First-principles data

We ran r2SCAN+rVV10 on the reaction In-O + NH3 → In-NH2 + H-O of one molecule with one In-O bond in non-crystalline In2O3 (at one 2.15 Å bond picked for a low product, with the attacked In bonded to 6 O, and the leaving O to 4 In at angles of 95°, 103° and 124° to the bond, with the molecule beside it, before it reacts) (remark: a learned potential made the glass) and found that its In–O distance for the scissile bond (attacked to departing atom) is 2.27 Å, its In–N distance (attacked atom to the molecule's N) is 2.17 Å, its N(molecule)–H(transferred) distance is 1.03 Å and its interatomic distance between the departing O and the migrating H is 2.51 Å.